Computed values

Within r2SCAN+rVV10, InAlTe2 (I-42d) is found to have an E_form of -0.36 eV atom⁻¹.